| Crystal | Space group | System | Theory | Remark | Result |
|---|---|---|---|---|---|
| Hf2CoNi3Si4 | P-4m2 | - | DFT-PBEsol | - | a-axis lattice constant 3.701 angstrom; c-axis lattice parameter 9.618 angstrom |
| Y2TaNbSi2 | P-4m2 | neutral interstitial yttrium (Y_i), 24-atom cell, from the pure elements | DFT-r2SCAN | - | E_f 3.79 eV |
| BaAg2BSe4 | I-42m | neutral vacancy on the boron sublattice (VB), 32-atom cell | r2SCAN+rVV10 | - | density of states within about 0.4 eV of the Fermi energy 0.396 states/eV per atom |
| (110) Ag2SbTe2Se surface | Cmc21 | 12.4 Å film | TM | doubtful: it includes the strain energy of another functional's geometry | γ_surf 0.23 J/m^2 |
| BaIrNiSi2 | I-4m2 | - | DFT (LDA) | - | density of states within about 0.4 eV of the Fermi energy 0.562 states/eV per atom |
| (110) Ti2CrZn surface | P4/mmm | 10.8 Å film | DFT-HSE06 | - | density of states within about 0.2 eV of the Fermi energy 0.790 states/eV per atom |
| BiSb2Te4 | R-3m | ultrathin sheet, 2 layers | BEEF-vdW | - | workfunction 4.54 eV |
| (110) LaPtAs surface | I41md | 7.4 Å film | DFT-PBEsol | - | electron affinity χ 3.57 eV |
| (010) FeNiB2 surface | P21/m | 6.0 Å film | DFT-PBEsol | - | density of states within about 0.2 eV of the Fermi energy 0.615 states/eV per atom; electron spin polarization in an energy window around EF -10.95 %; highest spin magnetic moment among all atomic sites 1.270 μB |
| Mg8Bi | I4/mmm | - | WC | - | calculated bandgap 0.00 eV |
| Hf4BC3 | Pm-3m | neutral interstitial carbon (C_i), 32-atom cell, from the pure elements | MACE-MPA-0 (machine-learned potential) | - | E_f 0.54 eV |
| Zr4Rh4InGa3 | Imm2 | - | DFT-HSE06 | - | calculated bandgap 0.00 eV |
| delta-AuSn | P63/mmc | Y substituting for Au, 1 in 16 | DFT-r2SCAN | doubtful | substitutional energy -0.32 eV |
| Hf7C3 | R-3m | niobium substituting for hafnium (NbHf) (site 2 of 4), 1 in 28 | r2SCAN+D3(BJ) | - | substitutional energy 0.48 eV |
| Ba2Pd3As3 | Immm | neutral As vacancy (3-fold site), 32-atom cell, from the pure elements | DFT-PBEsol | - | E_f 2.01 eV |
| Sc3Pd2Cu | P-3m1 | - | MACE-MPA-0 (machine-learned potential) | - | bulk elastic modulus 89 GPa |